Computed values

When CdZn2STe2 in C222 is calculated with r2SCAN meta-GGA, the lattice constant a is 4.224 Å, the lattice constant b is 7.237 Å and the lattice constant c is 9.704 Å. We ran r2SCAN meta-GGA on Cu_Au in Au1 Pd3 Te8 in No. 12 (1 in 4) and found that its lattice constant a is 10.44 Å, its lattice constant b is 8.155 Å, its lattice constant c is 8.797 Å, its mean distance from the doped site to its 6 nearest neighbours is 2.720 Å and its change in volume per atom is -0.528 %. When Mo_Ta in C4 Ta1 W1 Zr2 in No. 10 (1 in 4) is calculated with r2SCAN meta-GGA, the lattice constant a is 5.543 Å, the lattice constant b is 3.202 Å, the lattice constant c is 5.577 Å, the mean distance from the doped site to its 6 nearest neighbours is 2.238 Å and the change in volume per atom is -0.418 %. When As_Se in Mo2 S2 Se1 Te1 in No. 156 (1 in 4) is calculated with r2SCAN+D3(BJ), the lattice constant a is 3.302 Å, the lattice constant c is 12.64 Å, the mean distance from the doped site to its 3 nearest neighbours is 2.538 Å and the change in volume per atom is -1.082 %. We ran r2SCAN meta-GGA on cubic Mg₂Si and found that its lattice constant a is 6.328 Å. When Mg2Si (Fm-3m) is measured, a = 6.39 Å (β, cubic, precipitate phase in Al-Mg-Si alloys). We ran r2SCAN meta-GGA on Al4 As3 Ga1 P2 in No. 160 and found that its lattice constant a is 3.956 Å and its lattice constant c is 48.46 Å. We ran HSE06 hybrid DFT on MgPb2SnSe4 in P-1 and found that its lattice constant a is 4.209 Å, its lattice constant b is 7.337 Å and its lattice constant c is 7.337 Å. When Nb1 W8 in No. 139 is calculated with r2SCAN meta-GGA, the lattice constant a is 9.557 Å, the lattice constant c is 3.183 Å, the density is 17.86 g/cm³, the mean distance to the nearest neighbour is 2.739 Å and the mean distance from W to its 8 nearest neighbours is 2.756 Å. When FePd5Cu6 in Immm is calculated with DFT (PBEsol), the lattice constant a is 3.811 Å, the lattice constant b is 7.040 Å, the lattice constant c is 11.48 Å, the density is 10.45 g/cm³, the mean distance to the nearest neighbour is 2.572 Å and the shortest distance between two atoms is 2.543 Å. We ran HSE06 hybrid DFT on Mo_Al in ZnAl₂O₄ spinel in No. 227 (1 in 8) and found that its lattice constant a is 8.170 Å, its mean distance from the doped site to its 6 nearest neighbours is 2.085 Å and its change in volume per atom is 3.325 %. When Li_Pd in Mg4 Pd3 in No. 148 (1 in 12) is calculated with r2SCAN meta-GGA, the lattice constant a is 12.01 Å, the lattice constant c is 5.561 Å, the mean distance from the doped site to its 14 nearest neighbours is 2.992 Å and the change in volume per atom is 1.140 %. We ran r2SCAN meta-GGA on C40 WSi₂ and found that its lattice constant a is 4.579 Å and its lattice constant c is 6.611 Å. In the lab, it shows a = 4.614, c = 6.414 Å (CrSi2 type, hexagonal, 300 K). When Cu1 La1 Sr1 Te3 in No. 63 is calculated with r2SCAN meta-GGA, the lattice constant a is 4.455 Å, the lattice constant b is 14.56 Å and the lattice constant c is 11.96 Å. When Al_Ge (site 6 of 6) in C1 Ge11 in No. 5 (1 in 22) is calculated with r2SCAN meta-GGA, the lattice constant a is 8.169 Å, the lattice constant b is 8.073 Å, the lattice constant c is 7.007 Å, the mean distance from the doped site to its nearest neighbour is 2.034 Å and the change in volume per atom is 0.320 %. When I_Cl in a sheet of Cl2 Hf1 S2 (1 in 12) is calculated with HSE06 hybrid DFT, the lattice constant a is 6.469 Å, the lattice constant b is 11.79 Å, the height between the outermost atoms is 3.986 Å, the mean distance from the doped site to its 2 nearest neighbours is 2.949 Å and the change in area per atom is 1.461 %. We ran r2SCAN meta-GGA on N2 W1 Y1 in No. 62 and found that its lattice constant a is 5.715 Å, its lattice constant b is 3.192 Å and its lattice constant c is 10.50 Å.